Simulation summary

At the RPBE ΔSCF on r²SCAN+rVV10 geometries level, a surface Mo atom (bonded to 2 O and 10 Mo, and to Cl of the adsorbate; 1.1 Å below the adsorbate-free surface's top heavy atom) beside reacted SiH2Cl2 (split into ClH2Si (on O) and Cl (on Mo)) on Mo(110), with half a layer of O in threefold hollows (2×1) (coverage 0.89 per nm²) (remark: its lab check passed, but had no case like this; other products may be lower) shows a core-level Mo 3d5/2 binding energy (from the Fermi level, calibrated to one measured line) of 228.26 eV and a core-level Mo 3d5/2 binding-energy shift (relative to the substrate's own line) of 0.37 eV.